First-principles data

Within GGA-PBEsol, BaSb in P-62m is found to have an atomic volume of 41.6 Å3/atom.
When Ne (solid, Fm-3m) at ambient pressure is measured, the band gap is 21.6 eV. Within PBEsol0, Ne in Fm3̄m (at 4 GPa) is found to have a calculated min. direct gap of 16.23 eV.